First-principles data

orthorhombic As1 Mg1 P1 Si1 in I212121
functional: MGGAC
hole mass (harmonic mean over directions): 0.384 m_e